Crystal	Symmetry	Case	Theory	Remark	Result
TaRhAl2	P4/mmm	(110) surface, 12.4 Å film	r²SCAN+SOC	doubtful	density of states within about 0.2 eV of the Fermi energy 0.465 states/eV per atom
Cu3Sn	P63/mmc	(11-20) surface, 5.5 Å film	r2SCAN meta-GGA	-	density of states within about 0.2 eV of the Fermi energy 0.338 states/eV per atom
monoclinic HfNb₆Mo₂ (100)	C2/m, monoclinic	d_slab = 9.8 Å	HISS	-	density of states within about 0.2 eV of the Fermi energy 0.867 states/eV per atom
tetragonal Sc₅ZrIn₄ (110)	P4/mmm, tetragonal	d_slab = 9.3 Å	DFT (PBEsol)	-	density of states within about 0.2 eV of the Fermi energy 0.927 states/eV per atom
Co2Te2ClBr	Pmm2	sheet, 2 layers	r²SCAN+rVV10	-	density of states within about 0.2 eV of the Fermi energy 0.311 states/eV per atom; maximum local spin moment 0.352 Bohr magnetons
tetragonal Ca₆GaAl (100)	I4/mmm, tetragonal	d_slab = 13.1 Å	DFT-LDA	doubtful	density of states within about 0.2 eV of the Fermi energy 0.956 states/eV per atom
hexagonal ZrNi₂Sn (101̄0)	P6₃/mmc, hexagonal	d_slab = 11.0 Å	GAM	-	density of states within about 0.2 eV of the Fermi energy 0.791 states/eV per atom
K3WS4	I-43m	(001) surface, 11.4 Å film	DFT (PBEsol)	doubtful	density of states within about 0.2 eV of the Fermi energy 0.716 states/eV per atom
rhombohedral ScSnO₂ (112̄0)	R3̄m, rhombohedral	d_slab = 9.6 Å	DFT-LDA	-	density of states within about 0.2 eV of the Fermi energy 0.117 states/eV per atom
orthorhombic YFeO3	Pnma	(100) surface, 8.3 Å film	r2SCAN meta-GGA	-	density of states within about 0.2 eV of the Fermi energy 0.278 states/eV per atom; spin polarization ratio near the Fermi energy -23.64 %; maximum local spin moment 3.921 Bohr magnetons
monoclinic SrRhBi (010)	P2₁/m, monoclinic	d_slab = 9.0 Å	SG4	-	density of states within about 0.2 eV of the Fermi energy 0.745 states/eV per atom
Sc₂NiAl₄Si₂	-	(001) surface slab, ca. 9 Å thick, in the ordered crystal's own setting, outermost Sc sites occupied by Lu	optB88-vdW	-	density of states within about 0.2 eV of the Fermi energy 0.563 states/eV per atom
Ag8Al3	C2/m	(001) surface, 10.1 Å film	rev-vdW-DF2	-	density of states within about 0.2 eV of the Fermi energy 0.298 states/eV per atom
BaAg3Sb2	C2/m	(100) surface, 7.9 Å film	HSE06 hybrid DFT	-	density of states within about 0.2 eV of the Fermi energy 0.160 states/eV per atom
LaPt2Ge	Cmcm	-	r²SCAN+rVV10	-	density of states within about 0.2 eV of the Fermi energy 0.644 states/eV per atom
Ti2InN	P63/mmc	(11-20) surface, 4.6 Å film	DFT-LDA	-	density of states within about 0.2 eV of the Fermi energy 0.502 states/eV per atom
tetragonal MoRh₂Co (100)	I4/mmm, tetragonal	d_slab = 5.6 Å	r²SCAN+rVV10	-	density of states within about 0.2 eV of the Fermi energy 1.110 states/eV per atom; spin polarization ratio near the Fermi energy -3.34 %; maximum local spin moment 2.127 Bohr magnetons
rhombohedral MgLaPd₄In₂	R3̄m, rhombohedral	-	DFT-LDA	-	density of states within about 0.2 eV of the Fermi energy 0.477 states/eV per atom
monoclinic Hf₅TiN₅ (100)	C2/m, monoclinic	d_slab = 4.7 Å	r2SCAN meta-GGA	-	density of states within about 0.2 eV of the Fermi energy 0.576 states/eV per atom
InPd4Sb3	-	(010) film, about 11 Å thick (on the ordered crystal's own axes), with Bi for the outermost Sb	HSE06 hybrid DFT	doubtful	density of states within about 0.2 eV of the Fermi energy 0.404 states/eV per atom
monoclinic Y₂IrNi (010)	P2₁/m, monoclinic	d_slab = 4.1 Å	HSE06 hybrid DFT	doubtful	density of states within about 0.2 eV of the Fermi energy 0.654 states/eV per atom
Sc4PtIn3	P4/mmm	-	DFT (PBEsol)	-	density of states within about 0.2 eV of the Fermi energy 0.794 states/eV per atom
Ti3Ir2In3	P-62m	-	HSE06 hybrid DFT	-	density of states within about 0.2 eV of the Fermi energy 0.179 states/eV per atom
tetragonal Ru₂CoCuAl₄ (110)	P4mm, tetragonal	d_slab = 8.4 Å	HSE06 hybrid DFT	-	density of states within about 0.2 eV of the Fermi energy 0.283 states/eV per atom; spin polarization ratio near the Fermi energy 9.41 %; maximum local spin moment 1.610 Bohr magnetons
Fe2CoGe	F-43m	-	r²SCAN+rVV10	-	density of states within about 0.2 eV of the Fermi energy 0.646 states/eV per atom; avg. Fermi velocity vF 3.709 10⁵ m/s; spin polarization ratio near the Fermi energy -36.42 %; maximum local spin moment 2.845 Bohr magnetons
tetragonal Nb₄Mo	I4/m, tetragonal	-	TASK	-	density of states within about 0.2 eV of the Fermi energy 1.059 states/eV per atom
hexagonal V₂CrB₆ (101̄0)	P6/mmm, hexagonal	d_slab = 4.4 Å	r2SCAN meta-GGA	-	density of states within about 0.2 eV of the Fermi energy 0.400 states/eV per atom; spin polarization ratio near the Fermi energy 11.77 %; maximum local spin moment 0.968 Bohr magnetons
orthorhombic Sn₃Si₆C (100)	Imm2, orthorhombic	d_slab = 7.8 Å	DFT-LDA	-	density of states within about 0.2 eV of the Fermi energy 0.197 states/eV per atom
ScHfZn₂	-	(110) surface slab, t ≈ 9 Å, outermost Hf atoms replaced with Zr	HSE06 hybrid DFT	-	density of states within about 0.2 eV of the Fermi energy 0.596 states/eV per atom
cubic ScPtNiSn (110)	F4̄3m, cubic	d_slab = 9.0 Å	HSE06 hybrid DFT	-	density of states within about 0.2 eV of the Fermi energy 0.402 states/eV per atom
monoclinic TaNb₁₀ (001)	C2/m, monoclinic	d_slab = 14.1 Å	HSE06 hybrid DFT	-	density of states within about 0.2 eV of the Fermi energy 0.864 states/eV per atom
cubic LaScAgGa	F4̄3m, cubic	-	r2SCAN meta-GGA	-	density of states within about 0.2 eV of the Fermi energy 0.841 states/eV per atom; avg. Fermi velocity vF 2.369 10⁵ m/s